We ran r2SCAN ΔSCF on an In atom (neighbours O at 2.06, 2.08 and 2.14 Å; H at 1.82 Å; nearest metal In at 3.33 Å; 1.82 Å from the defect) at an O vacancy holding two H (charge 0; as two H on metals; the missing O was bonded to 3 In; nearest metals In at 2.2 Å, In at 2.3 Å, In at 2.4 Å, In at 3.2 Å and In at 3.2 Å) in amorphous In<sub>2</sub>O<sub>3</sub> (remark: not checked against measurements; a learned potential made the glass) and found that its core-electron binding energy shift ΔCEBE of In 3d from the In mean in the defect-free film is 0.19 eV.
When the aqueous cleavage of the Si-H bond of Si(SiH3)3-H (a cluster model of silicon) by water (6 further explicit waters, in pure water, direct path with no adduct) is calculated with ωB97M-V/C-PCM//B3LYP-D4 (remark: this method missed its lab check), the relative Gibbs energy of the pre-reactive complex (25 °C, separated reactants as zero) is 29.4 kJ/mol, the ΔG<sub>TS</sub> relative to the free reactants at 25 °C (Si–O formed, Si–H broken, 4 H transferred) is 155.6 kJ/mol and the G<sub>rel</sub> of the product complex (25 °C, reference: infinitely separated reactants) is -13.6 kJ/mol.
We ran HSE06 ΔSCF on r2SCAN geometries on a Ga atom (neighbours O at 1.79, 1.84, 1.88 and 1.89 Å; nearest metal Ga at 2.96 Å; 1.93 Å from the defect) at an O vacancy (charge +2; the missing O was bonded to 1 In and 2 Ga; nearest metals Ga at 1.9 Å, Ga at 2.3 Å, In at 2.5 Å, In at 3.0 Å and Ga at 3.2 Å) in amorphous indium gallium zinc oxide with an atomic ratio of In:Ga:Zn = 2:3:1 (remark: not checked against measurements; a learned potential made the glass; without the cell's charged background, about 0.2 eV higher per unit of positive charge) and found that its core-electron binding energy shift ΔCEBE of Ga 2p from the Ga mean in the defect-free film is 0.37 eV.
When the aqueous wet-etch step cleaving the Ti-N bond of TiF<sub>3</sub>-NH<sub>2</sub> with HO<sub>2</sub>⁻ as an intact O-O-bonded species, TiF<sub>3</sub>-NH<sub>2</sub> representing the oxidised surface of Ti nitride (3 further explicit waters, etchant at 1 mol/L, an alternative to the lowest path found, a path on which the metal first binds the new group) is calculated with r2SCAN-D4/SMD//B3LYP-D4 (remark: this method missed its lab check; the metal has fewer neighbors than in many solids, so may react far more easily than its film; the metal may hold too few waters; ωB97M-V's barriers on metals are below measured ones), the activation free energy at 25 °C (largest rise from the reactants or any earlier minimum) is 32.3 kJ/mol.
We ran transition-state theory on r2SCAN+rVV10 on a lone Na ad-atom directly on TaC(100), with no layer in between (remark: this method missed its lab check on barriers; the program warned about an electronic state; only a scale, as the barrier is under 3 kT) and found that its k<sub>hop</sub> per path along the easiest direction (T = 250 °C) is 8.6e+10 s⁻¹ and its k<sub>hop</sub> per path along the easiest direction (T = 400 °C) is 1.6e+11 s⁻¹.
We ran rev-vdW-DF2//r2SCAN+rVV10 on the reaction HF(g) → F(surface) + 1/2 H2(g) on F-covered Rh(111) at a coverage of 1.3 F atoms/nm², starting from the clean surface (0.75 nm² cell) (remark: r2SCAN+rVV10 missed its lab check; its electronic state is in doubt; r2SCAN+rVV10's magnetism here may be an artefact) and found that its mean ΔE<sub>rxn</sub> from zero up to this coverage is 0.13 eV.
We ran DD-PBE0 on the F_O defect in a-Ga-Zn-O (Ga/Zn = 2/1) (at an O site originally bonded to Ga at 1.85 Å, Ga at 2.03 Å, Zn at 2.12 Å, Zn at 2.15 Å) (remark: a learned potential made the glass; not checked against measurements; one site in one model) and found that its Fermi level, counted upwards from the conduction band minimum, at which the ion takes two electrons and parts into a neutral O vacancy and a distant ion (charge +1) is -0.16 eV.
We ran r2SCAN+rVV10 with HSE06 band edges on a substitutional Ca impurity at the Pb site (Ca<sub>Pb</sub>) in rock-salt PbSe in Fm-3m, #225 (in the growth that favours it most, with chemical potentials relative to the elements of -3.32 eV for Ca and 0 eV for Pb) (remark: not checked against measurements) and found that its charge-state 0 formation energy (E<sub>F</sub> at the VB maximum) is 0.12 eV and its midgap formation energy is 0.12 eV.
We ran RPBE//r2SCAN+rVV10 on the removal of one surface atom as H2O(g) on pristine rutile SnO<sub>2</sub>(110) after adsorption of 3.1 HF/nm² (1.29 nm² cell) (remark: not checked against measurements; an upper bound; sensitive to the slab's thickness) and found that its minimum removal energy over the sites sampled, any ligands coming from the surface is 2.75 eV.
When an O atom (bonded to Mo; one of 2 alike) of gaseous dichlorodioxomolybdenum (MoO2Cl2) (isolated molecule) is calculated with all-electron r2SCAN ΔSCF on r2SCAN+rVV10 geometries (remark: its lab check passed, but lacked some of these elements), the O 1s binding energy shift relative to O bonded to 2 H in gas-phase H<sub>2</sub>O is -1.49 eV.
When the Ti-F pair (Ti<sub>Zr</sub>–F<sub>O</sub>) in m-ZrO<sub>2</sub> (charge 0, spin 1/2, on the O site with 3 Zr at a mean 2.09 Å, about C1 symmetry, nucleus: Ti with 6 O at 2.03 to 2.27 Å and 1 F at 2.14 Å, part of the defect and with the most spin) is calculated with PBEsol on HSE06 geometries, the ∫(ρ↑ − ρ↓) dV over the atom's Voronoi cell is 0.800 electrons.
When the H-B pair (H<sub>i</sub>–B<sub>N</sub>) in hexagonal BN (at the measured lattice, charge 0, Cs symmetry) is calculated with r²SCAN, the d<sub>min</sub>(H–B) at the defect is 1.233 angstrom and the net integrated spin magnetization is 1 Bohr magnetons.